First-principles data

According to ωB97X-D3(BJ), gaseous AlH(N(CH3)2)2 has a dipole moment of 0.94 D. According to ωB97M-V//r2SCAN+rVV10, the etch step *Al + *OH + HF(g) → *Al-F + H2O(g) (HF turning OH into H2O) on hydroxylated α-Al2O3(0001), with 5.1 terminal OH and 5.1 bridging OH per nm² (1.37 nm² slab cell) (remark: not checked against measurements) has a reaction barrier with respect to the adsorbed reactant of 0.23 eV, an energy of the transition state relative to the isolated reactants of -0.56 eV, an ETS − E_products(ads) of 0.84 eV and an overall activation barrier including product desorption (maximum energy increase from any state to a subsequent one) of 0.91 eV. At the transition-state theory on optB88-vdW//r2SCAN+rVV10 level, the reaction N-H* + SiMe3(NMe2) → N-SiMe3* + HNMe2 (SiMe3(NMe2) = (dimethylamino)trimethylsilane) on a-Si3N4 with 4.3 F/nm² and 4.3 NH/nm² (lateral cell area 1.16 nm², under 10 Pa of gas) (remark: not checked against measurements; its edge-sharing tetrahedra may be unusually reactive; one patch of a glass that a learned potential made; the slab has a lower form) shows an activation energy from the local Arrhenius slope for gaseous product desorption at 250 °C of 0.44 eV and a log10 of the first-order rate constant for desorption of the gaseous product in s⁻¹ at 250 °C of 11.7. According to LDA on r2SCAN+rVV10 geometries, an isolated slab with 6 metal-atom layers built from bulk non-polar Pbcn Hf0.5Zr0.5O2 in the (100) orientation (clean film at a biaxial strain of -1.5%, Hf planes alternating with Zr planes, indexed to a 4.9 × 5.7 × 5.2 Å bulk cell) (remark: not checked against measurements) has a bulk energy change from the unstrained monoclinic (P21/c) phase to the parent crystal at the slab's strain of 189.2 meV per cation. At the GGA-PBEsol level, wurtzite AlN with Ca on 16.7% of the cation sites and Ti on 16.7% of the cation sites ((0001) film at -1% biaxial strain, one quasi-random Al32Ca8Ti8N48 cell, single domain) (remark: not checked against measurements) shows a C11 of 280 GPa, a C12 of 138 GPa, a C13 of 116 GPa, a C33 of 242 GPa and a C44 of 74 GPa. At the HSE06 on r2SCAN geometries level, a Zn atom (neighbours O at 1.90, 1.94, 1.95 and 2.07 Å; nearest metal In at 2.97 Å; 4.34 Å from the defect) at interstitial H (charge 0; as H on metal; nearest metals Zn at 1.7 Å, In at 2.1 Å, Zn at 3.0 Å, Zn at 3.3 Å and In at 3.4 Å) in amorphous oxide of In and Zn in the atomic ratio 2:1 (remark: a learned potential made the glass; the structure isn't a minimum in HSE06; this form is never the stable one in HSE06) shows a local s spin magnetization inside the PAW sphere of 0.001 electrons, a p-orbital spin population in the atom's PAW sphere of 0.007 electrons and a d spin density integrated over the atom's PAW sphere of 0.009 electrons. According to scalar-relativistic ωB97M-V, the Fe + Kr system (two neutral atoms in free space) (collision treated classically, repulsive wall only, lowest state found, as a function of relative translational energy) (remark: not checked against measurements) has an elastic momentum-transfer cross section Qm at 100 eV of 3.86 Å², an elastic momentum-transfer cross section Qm at 300 eV of 2.38 Å², an elastic momentum-transfer cross section Qm at 1000 eV of 1.29 Å² and an elastic momentum-transfer cross section Qm at 3000 eV of 0.650 Å². According to HSE, a stack of pseudomorphic Si0.75Ge0.25 on Si(001) (at interface 2) (remark: not checked against measurements) has a conduction band offset (CBM of Si less that of Si0.75Ge0.25) of -0.04 eV.